{"compound": "BaTiO2(O2)", "space_group": "Pna21, orthorhombic", "method": "r2SCAN meta-GGA", "V/N [Å³ per atom]": 16.1}
{"compound": "W7Re2B4C7", "space_group": "P-6m2", "method": "r2SCAN meta-GGA", "V/N [Å³ per atom]": 10.0}
{"compound": "Ca9In10Si12O48", "space_group": "F222, orthorhombic", "method": "r2SCAN meta-GGA", "V/N [Å³ per atom]": 11.8}
{"compound": "CsCu7", "space_group": "P-3m1, trigonal", "method": "r2SCAN+rVV10", "V/N [Å³ per atom]": 22.2}